Simulation summary

(10-10) In3 Pd2 Pt1 Y3 surface (P-62m, #189), 13.1 Å thick layer
functional: HSE12s
work function: 3.44 eV

SrNi2Si2N (I4/mmm), (100) surface, 5.7 Å film
functional: HSE06
work function: 3.55 eV

(110) antifluorite dimagnesium germanide surface (Fm-3m, #225), 9.0 Å thick layer
functional: rSCAN
remark: doubtful: it includes the strain energy of another functional's geometry
surface energy: 0.83 J/m2

(110) Co3 Fe3 Ni2 Pt2 surface (P4mm, #99), 3.9 Å thick layer
functional: PBEsol
density of states within about 0.2 eV of the Fermi level: 1.093 states/eV per atom
spin polarisation near the Fermi level: -55.05 %
largest spin moment on one atom: 2.955 μB